* N on Si's site with added H near the interface of Si2N2O on Si(001), 3.9 Å into the Si from interface 1: r2SCAN meta-GGA (remark: one site in one model; includes a wider rearrangement of the stack; an unsure charge correction; the same calculation in HSE06 missed its lab check) thermodynamic transition level ε(+1/0) relative to the Si valence band maximum 0.74 eV
* Si(111) surface with each topmost Si atom bonded to one H atom, etch step (*Si)SiI3 + I2(g) → *SiI + SiI4(g) (I2 breaking the last Si-Si back bond; once the site has reacted with 2 HI), A$_{cell}$ = 1.15 nm²: r2SCAN+rVV10 (remark: not checked against measurements; may include the relief of strain in an etched pit; other bonds change too) E(separated products) − E(separated reactants) -1.69 eV, energy change on forming the adsorbed products from the separated reactants -1.97 eV, E$_{des}$ of the gaseous product 0.28 eV
* bare NiAl(110), ordered monolayer of the carboxylic acid C13H23F3O2 (R-COOH → RCOO* + ½ H2, R = 12,12,12-trifluorododecyl), 3.46 molecules per nm², 2 per cell: rev-vdW-DF2 (remark: this kind of calculation missed its lab check) SAM thickness (uncoated surface's top atom to molecules' top atom, H atoms excluded) 13.7 Å
* zinc-blende InP (F-43m), N on P's site next to a vacancy of In, charge -2, spin 1/2, about Cs symmetry, nucleus: In with 4 P at 2.53 to 2.60 Å, 6.37 Å from the atom with the most spin, mean of 2 alike: HSE06 hybrid DFT (remark: the isotropic part lacks core polarization) smallest-magnitude principal value of the ¹¹⁵In hyperfine tensor 33.0 MHz, A(¹¹⁵In) principal value (second largest in magnitude) 33.3 MHz, principal ¹¹⁵In hyperfine coupling constant of largest magnitude 43.7 MHz
* amorphous phase of InGaZnO$_{4}$ (3 K/ps quench), O atom (neighbours Ga at 1.84 Å (which has 3 O), Ga at 1.85 Å (5 O), In at 2.24 Å (6 O); 3.25 Å from the defect) at an O vacancy holding one H (charge -1; as H on metal; the missing O was bonded to 2 Ga and 2 Zn; nearest metals Ga at 1.6 Å, Zn at 1.7 Å, Zn at 2.0 Å, Ga at 2.5 Å and Zn at 3.4 Å): r2SCAN meta-GGA (remark: such values missed their lab check; a learned potential made the glass; it may ionize in a larger cell; metals trap two of the electrons, and in HSE06 such forms are almost never as stable as charge +1) ¹⁷O NMR quadrupolar coupling parameter C_Q 4.35 MHz, asymmetry parameter of the nuclear quadrupole interaction 0.65
* hexagonal NbSi$_{2}$ (niobium disilicide) (P6$_{2}$22, hexagonal), Ag$_\text{i}$ diffusion: r2SCAN meta-GGA Bader charge on Ag in the most stable configuration -1.56 e, magnetic moment of the silver atom in the minimum-energy configuration 0 Bohr magnetons, ΔV$_{rel}$ (ground state) 25.6 Å³, nearest silver-silicon separation in the lowest-energy state 2.26 Å, nearest silver-niobium separation in the lowest-energy state 2.74 Å
* amorphous In-Ga-Zn oxide (In:Ga:Zn = 2:3:1), O atom (bonded to 1 In, 1 Ga and 1 Zn; 3.25 Å from the defect) at an O vacancy with one H 2.6 Å away (charge -1; as H on metal; the missing O was bonded to 3 In; the metals nearest to the vacant site are In at 1.5 Å, In at 2.0 Å, In at 2.3 Å, Ga at 3.1 Å and Zn at 3.2 Å): r2SCAN meta-GGA (remark: such values missed their lab check; a learned potential made the glass; metals trap two of the electrons, and in HSE06 such forms are almost never as stable as charge +1) ¹⁷O NMR quadrupolar coupling parameter C_Q 5.64 MHz, asymmetry parameter of the nuclear quadrupole interaction 0.54
* Cl on O's site in amorphous In-Ga-Zn oxide (In:Ga:Zn = 1:1:4), at an O site originally bonded to Ga at 1.84 Å, Zn at 1.99 Å, In at 2.18 Å, Zn at 2.25 Å: DD-PBE0 (remark: a learned potential made the glass; not checked against measurements; one site in one model) Fermi level, counted upwards from the conduction band minimum, at which the ion takes two electrons and parts into a neutral O vacancy and a distant ion (charge +1) -0.21 eV
* dissociation step *CHCCCHCCO → *CHCCCHC + *CO on the (100) facet of Ir: r2SCAN+rVV10//rev-vdW-DF2 (remark: not checked against measurements) reaction energy relative to isolated adsorbed species, without coadsorbate interactions -0.49 eV
* Zr(NEtMe)4 adsorbed on hydroxylated rutile SnO2(110), with 4.7 terminal OH and 4.7 bridging OH per nm², coverage 0.58 per nm², reacted: ZrC12H33N4 (with H from the surface, on O): r2SCAN+rVV10 (remark: not checked against measurements; depends on the slab's thickness; other products may be lower) ΔE$_{ads}$, reactive, from the gas phase (exothermic < 0) -2.29 eV
* tetragonal Ti$_{2}$N (dititanium nitride) (P4$_{2}$/mnm, tetragonal), S at an interstitial site, most stable, S-for-N kick-out, S surrounded by 6 Ti, host N relaxed off lattice sites: r2SCAN meta-GGA d$_{min}$(S-Ti) 2.23 Å, d(S–V_N) with the vacancy at the nearest ideal N site 0.03 Å
* Sb_3/TiC(100) (clean surface), no reaction with the surface: r2SCAN+rVV10 (remark: this method missed its lab check) energy of the non-flat (heaped or upright) geometry referenced to the flat-lying geometry 1.42 eV
* Zn_i in amorphous Y$_{2}$O$_{3}$, q = +2, mean over supercells: DD-PBE0 on r2SCAN geometries (remark: not checked against measurements; a learned potential made the glass; a lower path may be missing; the glass settles at the lowest site, which raises the barrier) E$_{m}$ (10 Å, from lowest-energy site) 3.50 eV
* trigonal Al$_{3}$Ni$_{2}$ (P-3m1, trigonal), substitutional Pd impurity at the Ni site, rich limits from the elemental reference phases or the onset of spontaneous vacancy formation, neglecting secondary compound phases: r2SCAN meta-GGA (remark: not checked against measurements) defect formation energy of dissolved Pd, Ni-rich chemical potentials, bulk Pd reference -0.21 eV, defect formation energy of dissolved Pd, Al-rich chemical potentials, bulk Pd reference -1.80 eV
* Ta(110)-supported Mn5 cluster, no reaction with the surface: GGA-PBEsol (remark: the same calculation in r2SCAN+rVV10 missed its lab check; its magnetic state differs between methods) energy of the non-flat (heaped or upright) geometry referenced to the flat-lying geometry 0.96 eV
* hexagonal MoP (molybdenum monophosphide) (P-6m2, hexagonal), Fe$_\text{i}$ diffusion: r2SCAN meta-GGA (remark: not checked against measurements) diffusion barrier along [001] 1.52 eV, activation energy for migration in three dimensions 2.70 eV, highest saddle-point energy along the Fe diffusion path relative to bulk Fe 5.10 eV
* interstitial oxygen near the interface between amorphous HfO$_{2}$ and the underlying amorphous InGaZnO$_{4}$, 0.8 Å into the amorphous InGaZnO4 from interface 2, bonded to 1 Hf + 1 In + 1 O at charge +1, bonded to 1 Ga + 2 Hf at charge -2: r2SCAN meta-GGA (remark: one site in one model; includes a wider rearrangement of the stack; the defect moves or rebonds away from this site; not converged with the cell's size; its depth differs with its charge; the same calculation in HSE06 missed its lab check) effective U for charge state -1 -1.66 eV
* added oxygen atom in amorphous Zr$_{41}$Si$_{11}$N$_{48}$, avg. over cells, w/o ZPE: r2SCAN meta-GGA (remark: not checked against measurements; leaves out a cell with no converged saddle; for H in metallic glasses such barriers are mostly above the measured ones; a learned potential made the glass) overall activation barrier per atom for permeation from triplet O$_{2}$ in the gas phase -2.51 eV
* pristine Cu(111), C atom (bonded to 3 H and C) of intact adsorbed HexSH, at a coverage of 0.67/nm²: r2SCAN ΔSCF on r2SCAN+rVV10 geometries (remark: its lab check passed, but had no case like this) C 1s core-level binding energy (CLBE, Fermi-level reference, aligned to one measured peak) 284.44 eV
* Ni_i in amorphous Nb$_{2}$O$_{5}$, average of the lowest-energy sites of the cells: HSE06 on r2SCAN geometries (remark: not checked against measurements; a learned potential made the glass; charge or spin leaves the guest in some cells; an electronic state is unsure) (0/1+) donor level above the valence band 3.97 eV
* the aqueous cleavage of the W-N bond of WO2(OH)-NHWO2OH (a cluster model of the oxidised surface of a nitride of W) by HF with H3O⁺, 3 further explicit waters, etchant at 1 mol/L, its parts already together, an alternative to the lowest path found, a path on which the metal first binds the new group: LC-ωPBE-D3(BJ)/SMD//B3LYP-D4 (remark: this method missed its lab check; the metal has fewer neighbors than in many solids, so may react far more easily than its film; the metal may hold too few waters; ωB97M-V's barriers on metals are below measured ones; forms with a further bridge, which can be much lower, were left out) activation free energy at 25 °C (largest rise from the reactants or any earlier minimum) 33.6 kJ/mol
* zinc-blende CdTe (F-43m), Cd on Te's site, charge +2, atom: Te with 4 Cd at 2.77 to 2.88 Å, 4.7 Å from the defect: r2SCAN ΔSCF (remark: such values missed their lab check, which had only other elements) Te 3d core-electron binding energy shift (ΔCEBE) relative to the pristine lattice 0.57 eV, Te 3d BE shift due to initial-state effects, relative to the perfect lattice 0.60 eV, core-hole screening component of the tellurium 3d XPS chemical shift vs. the defect-free crystal -0.03 eV
* α-Al2O3 (R-3c), La on Al's site next to interstitial O, in its lowest form at each charge: r2SCAN meta-GGA (remark: the supercell may bias an open shell's anisotropy; not checked against measurements) lowest principal value of the elastic dipole tensor for q = +1, E$_{F}$ = E$_{VBM}$ (positive = expansive) 35.5 eV, P$_{2}$ (principal elastic dipole components ordered P$_{1}$ ≤ P$_{2}$ ≤ P$_{3}$, positive = expansive), q = +1, E$_{F}$ = E$_{VBM}$ 42.1 eV, most positive principal value of the elastic dipole tensor for charge state +1, Fermi level pinned at the VBM (positive for an expansive defect) 53.7 eV
* reaction SiH3N(CH3)2* → N(CH3)2* + SiH3* on Si-terminated C54-TiSi2(111) precovered with 3.9 (Cp) per nm², slab cell with a surface area of 1.82 nm²: optB88-vdW//rev-vdW-DF2 (remark: the same calculation in rev-vdW-DF2 missed its lab check on clean surfaces' barriers; it may split as it lands; the layer has a lower arrangement that the search missed; the surface itself rearranges; the layer rearranges into a higher form than its reference, and a lower one may exist; getting through the layer probably has a higher barrier) barrier height from the adsorbed reactant to the transition state 1.19 eV
* 4H-carborundum, substitutional Mg impurity at the Si site paired with interstitial C, 4H polytype, charge +1, spin 1/2, on the quasi-cubic site of Si, about Cs symmetry, nucleus: Mg with 5 C at 1.89 to 2.11 Å and 3 Si at 2.32 to 2.55 Å, part of the defect, 1.91 Å from the atom with the most spin: DD-PBE0 on HSE06 geometries (remark: the isotropic part lacks core polarization) A$_{iso}$(²⁵Mg) -2.99 MHz, b(²⁵Mg) = (A∥ − a)/2 -1.52 MHz
* wurtzite ZnO (P63mc), Rh on Zn's site, charge +1, spin 1, about C3v symmetry, nucleus: O with 4 Zn at 1.96 to 1.98 Å, 4.97 Å from the atom with the most spin, mean of 6 alike: HSE06 hybrid DFT ¹⁷O A-tensor eigenvalue of smallest magnitude -1.01 MHz, ¹⁷O HFC principal value A$_{ii}$ (second largest in magnitude) -1.02 MHz, ¹⁷O principal hyperfine coupling constant (largest in magnitude) -2.35 MHz, core spin-polarisation contribution to A$_{iso}$(¹⁷O) 0.29 MHz
* hydroxylated (101) face of α-cristobalite SiO$_{2}$ with 4.9 OH nm⁻² present as single silanols, band of the symmetric C-H stretch of CH3 bonded to Si (2 modes per cell) at the reacting site after the step O-H* + SiMe3(NC4H8) → O-SiMe2(NC4H8)* + CH4, 1.6 nm² per periodic cell: r2SCAN+rVV10 (remark: the product may have lower forms) d$_{avg}$ of the bonds involved in the stretching mode 1.094 Å, k$_{∥}$ (Cartesian, interatomic, along the bond) 30.1 eV/Å²
* GaN (gallium mononitride), substitutional Be impurity at the Ga site paired with F at an interstitial site, charge 0, atom: Be with 1 F at 1.62 Å and 3 N at 1.72 to 1.79 Å, part of the defect: r2SCAN meta-GGA ground-state q$_{Bader}$(Be) 1.71 e
* bare Al(111) surface, band of the Al-N stretch of N bonded to Al, two C and Hf (mixed with the motion of the slab's own bonds; one mode per cell) at the reacting site after the step Hf(NMe2)4 → Hf(NMe2)3* + NMe2*, 1.1 nm² per periodic cell: r2SCAN+rVV10 (remark: the product may have lower forms) d$_{avg}$ of the bonds involved in the stretching mode 2.029 Å, k$_{∥}$ (Cartesian, interatomic, along the bond) 3.8 eV/Å², relative weight of the specified vibration in the band 29 %
* a-InZnO (In:Zn = 2:1), In atom (bonded to 5 O; 3.59 Å from the defect) at an O vacancy (charge +2; the missing O was bonded to 3 In and 1 Zn; nearest metals In at 2.3 Å, In at 2.5 Å, In at 2.6 Å, In at 2.8 Å and Zn at 2.9 Å): LAK on r2SCAN geometries (remark: such values missed their lab check, which had only other elements; a learned potential made the glass; includes a lasting rearrangement of the glass; the sign means little, as η is near 1) ¹¹⁵In quadrupolar coupling constant C_Q 161 MHz
* clean β-Si$_{3}$N$_{4}$(0001) surface, O atom (bonded to C and Si; one of 2 alike) of intact adsorbed Si(OEt)4, at a coverage of 0.67/nm²: r2SCAN ΔSCF on r2SCAN+rVV10 geometries (remark: not checked against measurements; the surface is metastable, as it has a lower form; partly dissociated, with a bond stretched by over 18%) ΔBE(O 1s) vs. O bonded to C and Si in TEOS(g) 0.26 eV, initial-state part of the O 1s shift (relative to O bonded to C and Si in gaseous Si(OEt)4) 1.33 eV, final-state (screening) part of the O 1s shift (relative to O bonded to C and Si in gaseous Si(OEt)4) -1.07 eV
* HfO2/nitrided SiO2 on Si(001), model's 3 Hf atoms bonded to five O and one N in the amorphous HfO2 in a stack: PBEsol on HSE06 geometries (remark: atoms' shifts narrowly missed their lab check; one small model of the interface; the frozen core made Hf's shifts 21% too large in test molecules) average initial-state Hf 4f core-level shift relative to the mean binding energy inside the amorphous HfO$_{2}$ -0.09 eV, minimum initial-state Hf 4f core-level shift relative to the mean line inside the amorphous HfO$_{2}$ -0.48 eV, upper end of the range of initial-state Hf 4f binding-energy shifts from the average line inside the a-HfO$_{2}$ 0.36 eV